Computed values

Q: What does DFT (PBEsol) give for La2YAg3O6 [#12]?
A: The mean distance from the Ag site to its 2 nearest neighbours is 2.021 Å.

Q: What does r2SCAN meta-GGA give for Ag8SbP2 [C2/m]?
A: The mean distance from the Ag site to its 2 nearest neighbours is 2.622 Å.